W₃GeSi₅ (I4mm) was studied in PET-MAD-S 1.6 (machine-learned potential) (remark: without LO-TO splitting), where its top zone-centre optical mode equals 446 1/cm.
The (100) facet of HfVO₄ (C2/m) (t_film = 12.1 Å) was studied in MACE-MPA-0 (machine-learned potential), where its γ_surf equals 0.89 J/m^2.
TaPd₂Au (Fmmm) was studied in LDA, where its theoretical band gap equals 0.00 eV.
Within r²SCAN+rVV10, Cu replacing Co in Ti₂Co₂NiSi₄ (P3̄m1) (25% Cu-doped) (remark: doubtful: the average over energy may be far from the value at the Fermi level itself, and can even change the other way) is found to have a DOS within ~0.4 eV of EF of 0.384 states/eV per atom.
The neutral Zr vacancy (6-fold site) in Zr₂N₂O (C2/m) (30-atom supercell) was studied in r2SCAN, where its net spin magnetic moment per cell equals 4 μB and its max. atomic spin moment ms equals 0.785 μB.
The (112̄0) facet of SrIn₂SnO₆ (R3̄) (t_film = 8.3 Å) was studied in HISS+SOC, where its theoretical band gap equals 4.05 eV.
The neutral Sc vacancy (next to 2 O, 1 P and 3 S) in Sc₆P₂S₃O (P1̄) (36-atom simulation cell, with respect to the elemental phases) was studied in PBEsol, where its defect formation enthalpy ΔHf equals 1.53 eV.
The (010) surface of Pb5S3Te2 (R-3m) (8.7 Å film) was studied in HSE06, where its VBM depth below vacuum equals 4.90 eV.
BaHfAs₂O₈ (P3̄) was studied in MACE-MPA-0 (machine-learned potential), where its ΔEf equals -2.37 eV per atom.
Within HSE06, the neutral La vacancy (3-fold site) in La₈Ge₅Sb (I4̄) (28-atom simulation cell, with respect to the elemental phases) (remark: doubtful: it includes the strain energy of another functional's geometry) is found to have a defect formation enthalpy ΔHf of 3.03 eV.
Within BEEF-vdW, Sc₂Rh₅ZnB₂ (P4/mbm) is found to have a DOS within ~0.4 eV of EF of 0.379 states/eV per atom.
Within vdW-DF3-opt2, Al replacing Ge (next to 3 Ge and 1 Sn) in Sn₇Ge₄Si₃ (Cm) (1 of 12 replaced) is found to have a DOS within ~0.4 eV of EF of 0.131 states/eV per atom.